DFT results

When the reaction O(surface) + Br2(g) → 2 Br(surface) + 1/2 O2(g) on initially bare monoclinic HfO₂ (1̄11) surface after exchanging 6.9 O nm⁻² for 2 Br apiece (1.31 nm² supercell) is calculated with rev-vdW-DF2//r2SCAN+rVV10 (remark: not checked against measurements; a rebuilt layer, which a real surface needn't reach), the average reaction energy from zero to this coverage is 1.06 eV.
We ran RPBE//r2SCAN+rVV10 on the reaction S(g) → S(surface) on clean Al(111) surface after uptake of 7.3 S atoms/nm² (0.83 nm² supercell) (remark: r2SCAN+rVV10 missed its lab check; a rebuilt layer, which a real surface needn't reach) and found that its average reaction energy from zero to this coverage is -4.38 eV.
When the reaction OH(surface) + 1/2 F2(g) → F(surface) + 1/2 O2(g) + 1/2 H2(g) on hydroxylated h-La₂O₃(0001) (rearranged, surface OH) after OH → F substitution at 2.5 nm⁻² (1.20 nm² supercell) is calculated with rev-vdW-DF2//r2SCAN+rVV10 (remark: not checked against measurements), the average reaction energy from zero to this coverage is -1.16 eV.
We ran r2SCAN+rVV10 on the reaction OH(surface) + HF(g) → F(surface) + H2O(g) on α-cristobalite SiO₂(101) hydroxylated with 4.9 single silanols per nm², with F in place of 4.9 OH per nm² (1.63 nm² supercell) (remark: not checked against measurements) and found that its average reaction energy from zero to this coverage is -0.34 eV and its average reaction energy from 3.7 per nm² to this coverage is -0.33 eV.
When the reaction O(surface) + 2 HCl(g) → 2 Cl(surface) + H2O(g) on initially bare monoclinic ZrO₂ (1̄11) surface after exchanging 1.5 O nm⁻² for 2 Cl apiece (1.33 nm² supercell) is calculated with rev-vdW-DF2//r2SCAN+rVV10 (remark: not checked against measurements), the average reaction energy from zero to this coverage is -2.03 eV and the average reaction energy from 0.8 per nm² to this coverage is -1.94 eV.
We ran rev-vdW-DF2//r2SCAN+rVV10 on the reaction HF(g) → F(surface) + 1/2 H2(g) on initially bare TiN(100), after adsorbing 16.8 F per nm² (0.71 nm² cell) (remark: not checked against measurements; a rebuilt layer, which a real surface needn't reach; the slab may be too thin) and found that its average reaction energy from zero to this coverage is -0.97 eV.
When the reaction Br(g) → Br(surface) on initially bare Ir(111), after adsorbing 15.7 Br per nm² (0.76 nm² cell) is calculated with rev-vdW-DF2//r2SCAN+rVV10 (remark: r2SCAN+rVV10 missed its lab check; a rebuilt layer, which a real surface needn't reach), the average reaction energy from zero to this coverage is -2.16 eV.
When the reaction S(surface) + O2(g) → 2 O(surface) + 1/2 S2(g) on monolayer MoS₂ with 8.6 S atoms per nm² each replaced by 2 O (1.40 nm² supercell) is calculated with r2SCAN+rVV10 (remark: not checked against measurements; a rebuilt layer, which a real surface needn't reach), the average reaction energy from zero to this coverage is -1.73 eV.
When the reaction OH(surface) + HF(g) → F(surface) + H2O(g) on OH-covered anatase TiO₂(001) with 4.7 nm⁻² on-top OH, after one-for-one F-for-OH exchange of 4.7 OH nm⁻² (1.28 nm² supercell) is calculated with r2SCAN+rVV10 (remark: not checked against measurements), the average reaction energy from zero to this coverage is -0.34 eV and the average reaction energy from 3.1 per nm² to this coverage is -0.24 eV.
We ran rev-vdW-DF2//r2SCAN+rVV10 on the reaction HF(g) → HF(surface, split or whole) on 4H-SiC(0001), with one H on each top Si atom, after adsorbing 3.1 HF per nm² (0.98 nm² supercell) (remark: r2SCAN+rVV10 missed its lab check on metals; a rebuilt layer, which a real surface needn't reach; on the hexagonally stacked one of this polytype's two terraces) and found that its average reaction energy from zero to this coverage is -0.89 eV and its average reaction energy from 2.0 per nm² to this coverage is -1.00 eV.
When the reaction HBr(g) → Br(surface) + 1/2 H2(g) on initially bare RuAl(110), after adsorbing 1.0 Br per nm² (1.00 nm² cell) is calculated with r2SCAN+rVV10 (remark: this method missed its lab check; r2SCAN+rVV10's magnetism here may be an artefact), the average reaction energy from zero to this coverage is -1.83 eV.
We ran HSE06//r2SCAN+rVV10 on the reaction HCl(g) → HCl(surface, split or whole) on hydroxylated wurtzite ZnO(0001), with 5.6 bridging OH per nm², after adsorbing 7.4 HCl per nm² (1.08 nm² cell) (remark: not checked against measurements; a rebuilt layer, which a real surface needn't reach; the polar slab has an unscreened field) and found that its average reaction energy from zero to this coverage is -1.42 eV and its average reaction energy from 5.6 per nm² to this coverage is -0.38 eV.